Calculated properties

clean β-Si$_{3}$N$_{4}$(0001) slab, surface N atom (bonded to 3 Si; 0.4 Å below the adsorbate-free surface's top heavy atom; one of 2 alike) beside reacted NF3 (split into N (on N) and 3 × F (on Si)), areal coverage of 0.67 per square nanometer by r2SCAN on r2SCAN+rVV10 geometries (remark: the surface is metastable, as it has a lower form; other products may be lower) => atoms-in-molecules (AIM) charge on N in the ground state -2.24 e, Bader charge on N in the core-hole state, including the charge of the hole -1.68 e, full span of initial-state N 1s XPS shifts within the set of like atoms (highest − lowest) 0.10 eV